a-SiO2 with a surface OH coverage of 4.1 per nm², B2H6 adsorbed, lateral cell area 1.45 nm², under 10 Pa of gas
functional: transition-state theory on r2SCAN+rVV10
remark: not checked against measurements; one patch of a glass that a learned potential made; the slab has a lower form
log10 of the equilibrium fractional coverage by the intact molecule, ignoring reactions (250 °C): -7.3